Calculated properties

compound, space group, method, result
Cu2PtTi, P4mm, MACE-MPA-0 (machine-learned potential), lowest optical phonon at the zone centre (negative if imaginary) 92.76 cm⁻¹
AlAs2B3P2, Cmm2, PET-MAD-S 1.6 (machine-learned potential), volume 14.8 Å³ per atom